DFT results

formula	space group	case	functional	remark	result	measured
HfW	Pm-3m	(110) surface, 9.3 Å film	DFT-PBEsol	-	work function 4.51 eV	-
nickel hydride	Fm3̄m	(001) face, film 5.6 angstroms in thickness	BLYP	doubtful	density of states within about 0.2 eV of the Fermi level 0.650 states/eV per atom	-
CuPt-ordered Ga₀.₅Al₀.₅As	-	(112̄0) face, film 8.0 angstroms in thickness	DFT-PBEsol	-	ionization potential 5.19 eV	-
ordered AlTa₀.₂₅Nb₀.₇₅O₄	Immm	neutral missing Al atom (site 2 of 2), 24 atoms per supercell, pure elements as reference	DFT (r2SCAN)	-	formation energy 13.09 eV	-
Mg₃Au	P6₃/mmc	(0001) face, film 8.5 angstroms in thickness	DFT-PBE	doubtful: it includes the strain energy of another functional's geometry	surface energy 0.84 J/m2	-
hafnium germanate	I4₁/a	(001) face, film 5.3 angstroms in thickness	revPBE	-	calculated band gap 3.24 eV	-
platinum	-	neutral Pt self-interstitial, simulation box of 27 atoms	DFT-PBE	-	density of states within about 0.4 eV of the Fermi level 1.405 states/eV per atom	-
InS	P63/mmc	sheet, 1 layer	DFT (LDA)	-	ionization potential 6.56 eV	-
ordered Sc₀.₇₅Al₀.₂₅N	C2/m	-	DFT (LDA)	-	formation energy -2.15 eV/atom	-
ordered Ga₀.₇₅Al₀.₂₅P₀.₅As₀.₅	R3m	(112̄0) face, film 3.9 angstroms in thickness	DFT-PBEsol	-	ionization potential 5.52 eV	-
ZrPtSb₂Br₂	Pm	-	r2SCAN+rVV10	doubtful: it includes the strain energy of another functional's geometry	formation energy -0.69 eV/atom	-
AuAlGa	F4̄3m	-	MACE-MPA-0 (machine-learned potential)	-	energy of mixing from AuAl2 and AuGa2 in the Fm-3m structure 14.33 meV/atom	-
TaVN2	P-6	-	vdW-DF-cx	doubtful: it includes the strain energy of another functional's geometry	formation energy -1.24 eV/atom	-
ordered Hf₂.₅Zr₀.₅N₄	R3̄m	-	DFT-PBEsol	-	electron effective mass 0.25 m_e	-
hexagonal chromium disilicide	-	neutral missing Si atom, simulation box of 27 atoms	DFT-PBEsol	doubtful: the moment doesn't fit the electron count, so bands are partly filled on this k-mesh	calculated gap between filled and empty levels 0.000 eV	-
Nb4RuAlC2	P-3m1	B substituting for C (site 1 of 3), 25% B	DFT (r2SCAN)	doubtful: the average over energy may be far from the value at the Fermi level itself, and can even change the other way	density of states within about 0.4 eV of the Fermi level 0.467 states/eV per atom	-
rhombohedral aluminium carbide	-	neutral missing C atom (6-fold site), Al-rich chemical potentials, 49 atoms per supercell, biaxial ε_∥ = +1.5% in (0001)	MACE-MPA-0 (machine-learned potential)	-	formation energy 0.98 eV	-
Fe₂PBr	P4mm	two-dimensional (2D) nanosheet, 2-layer slab	DFT (LDA)	-	calculated band gap 0.00 eV	-
In₂Ga₂AsN₃	Fmm2	-	SevenNet-0 (machine-learned potential)	-	volume 16.7 Å³/atom	-
ordered Sn₀.₂Si₀.₈	C2	-	DFT-PBEsol	-	volume 22.5 Å³/atom	-
Fe₆As₂P	P6̄	-	DFT-PBE	-	volume 12.1 Å³/atom	-
P-gold monobromide	-	two-dimensional (2D) nanosheet, 4-layer slab	rev-vdW-DF2	doubtful	hole mass (harmonic mean over directions) 0.445 m_e	-
In₃Ga₃As₂P₄	Cm	-	DFT (r2SCAN)	-	calculated band gap 0.80 eV	-
Mg4ZnCdO6	Cm	-	DFT-PBEsol	-	density 4.106 g/cm³; mean distance to the nearest neighbour 1.984 Å; lattice constant a 5.757 Å; lattice constant b 9.967 Å; lattice constant c 5.230 Å; β of the conventional cell 90.03 °	-
Cd4Zn2SeSTe4	C2	-	Stillinger-Weber (force field)	-	volume 29.4 Å³/atom	-
stannous oxide	Pmn2₁	two-dimensional (2D) nanosheet, 3-layer slab	r2SCAN+rVV10	-	electron affinity 3.33 eV	SnO (P4/nmm): electron affinity 3.8 eV (printed film about 4 nm thick, UPS)
indium	I4/mmm	(001) face, film 6.8 angstroms in thickness	DFT-PBEsol	-	work function 4.17 eV	In (tetragonal, I4/mmm): work function 4.12 eV
Pd₄Se	P4̄2₁c	(001) face, film 11.3 angstroms in thickness	DFT-PBE	-	work function 4.58 eV	-
cubic strontium fluoride	Fm3̄m	(311) face, film 5.3 angstroms in thickness	DFT-PBE	-	mean distance to the nearest neighbour 2.315 Å; distance between the film's outermost nuclei 4.001 Å; shortest distance between two atoms 2.261 Å	-
fcc ruthenium metal	-	-	DFT-PBE	-	density of states within about 0.4 eV of the Fermi level 1.021 states/eV per atom	-
TaMoN2	P-3m1	(10-10) surface, 5.0 Å film	DFT-PBEsol	-	surface energy 2.19 J/m2	-
Sc₃In₂AlN₆	C2/m	(100) face, film 9.5 angstroms in thickness	DFT-PBEsol	-	ionization potential 4.09 eV	-